| Compound | Space group | System | Functional | Remark | Principal ⁶³Cu hyperfine value (smallest in size) [MHz] | Principal ⁶³Cu hyperfine value (middle in size) [MHz] | Principal ⁶³Cu hyperfine value (largest in size) [MHz] | Core-polarization part of the isotropic ⁶³Cu hyperfine coupling [MHz] |
|---|---|---|---|---|---|---|---|---|
| boron nitride | F$\bar{4}$3m | substitutional copper on the boron site, charge 0, spin 1, about C2v symmetry, nucleus: Cu with 4 N at 1.79 to 1.82 Å, part of the defect and with the most spin | HSE06 | transition-metal guests' couplings missed their lab check; much of the isotropic part may be the PAW potential's error; the orbital term is left out, and may be large | -97.5 | -237 | -274 | -97.5 |